Calculated properties

Within HSE12, Sc4Mn2Fe2Si3Ge (Pm) (ε_biax = +3% in the (010) plane, all other strains zero) is found to have a calculated E_gap of 0.00 eV.
monoclinic KO3Cl (P21/m) was studied in PBEsol, where its average electronic part of the relative permittivity equals 2.313 and its directionally averaged long-wavelength refractive index equals 1.521. Measurements on it find a refractive index of 1.409 (monoclinic, at 589 nm, lower of two listed indices).
Hf5Pd3 (P4/mmm) was studied in PBEsol+DMFT, where its maximum PM-phase persistent d-shell moment equals 0.034 μB, its largest unscreened (instantaneous) d-shell local moment equals 0.817 μB and its QP mass enhancement equals 1.008.
MgZnHg4Se6 (Cm) was studied in HSE06, where its formation energy equals -0.58 eV atom⁻¹.
Within DD-RSH-CAM, Pb2ZrSnO6 (Pmm2) (ε_biax = +2% in the (001) plane, all other strains zero) (remark: doubtful: the k-points may have missed a band edge, or a crossing of bands) is found to have a calculated E_gap of 4.53 eV.
Within r2SCAN, Zr2W3Cr (R-3m) is found to have a theoretical density of 12.33 g/cm3, an average nearest-neighbor distance of 2.775 angstrom, an a of 5.365 angstrom, a c of 12.74 angstrom and a ⟨d⟩ from the W site to its 12 NNs of 2.885 angstrom.
Within SevenNet-l3i5 (machine-learned potential), Pd3Se2 (R32) is found to have a polycrystalline shear modulus in the Voigt-Reuss-Hill approximation of 15.01 GPa, a Hill-averaged Young's modulus of 42.03 GPa, a second-order elastic constant C11 of 102.7 GPa, a second-order elastic constant C12 of 75.43 GPa, a second-order elastic constant C13 of 50.85 GPa and a second-order elastic constant C33 of 85.87 GPa.
Within r2SCAN, Ti2WFe3 (P4/mmm) (remark: doubtful) is found to have a calculated E_gap of 0.00 eV.
TiTa2Mo (P4/mmm) was studied in PBEsol, where its average DOS within approximately ±0.4 eV of the Fermi level equals 1.288 states/eV per atom and its configurational energy (Fm-3m ordering taken as zero) equals -8.641 meV per atom.
ilmenite CdSnO3 (R-3) was studied in r2SCAN, where its formation energy equals -1.67 eV atom⁻¹.
Within PBEsol, MgSnSe2 (P4/nmm) is found to have a formation energy of -0.81 eV atom⁻¹.
Within rev-vdW-DF2, ScSeCl7 (P1) is found to have a calculated E_gap of 2.79 eV.
ZnGeSe (P3m1) was studied in PBEsol, where its second-order elastic constant C13 equals 54.10 GPa, its second-order elastic constant C33 equals 112.4 GPa, its second-order elastic constant C44 equals 42.97 GPa, its Poisson's ratio νH in the Hill approximation equals 0.287, its longitudinal sound velocity vl (polycrystalline) equals 4.193 km s⁻¹ and its speed of sound (shear waves, polycrystal) equals 2.292 km s⁻¹.
Within r2SCAN, HZn2PO5 (P-1) is found to have a calculated min. direct gap of 4.088 eV.
hexagonal Ge2Bi2Te5 (ε_biax = -2.4% in the (0001) plane, all other strains zero) was studied in r2SCAN+rVV10, where its reciprocal of the direction-averaged inverse hole effective mass equals 0.075 m₀, its strain energy equals 12.43 meV per atom and its average in-plane stress (tensile positive) equals -2.717 GPa.
K2ZrF6 (P-62m) was studied in PBEsol+U (remark: doubtful), where its reciprocal of the direction-averaged inverse hole effective mass equals 7.599 m₀.